Calculated properties

Calculations on a neutral O interstitial in Pt5In2 (Cccm) (28-atom cell, Pt-rich) with SevenNet-0 (machine-learned potential) yield a defect formation enthalpy ΔH_f of -0.45 eV.